DFT results

formula & symmetry & case & method & result \\
\hline
Co$_3$Sb & Pm$\bar{3}$m, cubic & - & HSE06 & average volume per atom 11.9 Å³ per atom \\
WVO$_4$ & I4$_1$md, tetragonal & uniaxially strained by -1.5% along [100] & r2SCAN & average volume per atom 10.4 Å³ per atom \\
Cu3AgTiTe4 & I222 & -2.4% biaxial strain in the (001) plane, other dimensions held & r2SCAN & ⟨d$_{NN}$⟩ 2.559 Å; min. Ti–1NN distance 2.661 Å; longest Ti bond length in the first coordination shell 3.043 Å \\
Sc3Fe2RuSi3 & Amm2 & -2.4% biaxial strain in the (001) plane & PBEsol & average volume per atom 14.0 Å³ per atom \\
Pb2Ga2O5 & Immm & on the lattice of Pb2Al2O5 & evGW0@PBEsol & calculated bandgap energy 3.52 eV \\
RbSnBi & P6$_3$mc, hexagonal & - & LDA & average volume per atom 37.9 Å³ per atom \\
NiRhF$_6$ & P$\bar{3}$1c, trigonal & - & MACE-MPA-0 (machine-learned potential) & bulk elastic modulus 41 GPa \\
Pb3CdTe4 & R-3m & -1.2% biaxial strain in the (0001) plane & HSE12+SOC & calculated direct gap E$_g$,dir 0.581 eV \\